Calculated properties

crystal & system & theory & remark & nuclear quadrupole interaction constant C_Q(¹¹⁵In) [MHz] \\
\hline
amorphous InGaZnO$_4$ (a-InGaZnO$_4$) & In atom (bonded to 5 O; to 6 O without the defect; 2.10 Å from the defect) at an O vacancy (charge +2; the missing O was bonded to 3 In and 1 Zn; nearest metals In at 2.1 Å, Zn at 2.2 Å, In at 2.4 Å, In at 2.9 Å and Ga at 3.0 Å) & LAK on r²SCAN geometries & such values missed their lab check, which had only other elements; a learned potential made the glass & 128 \\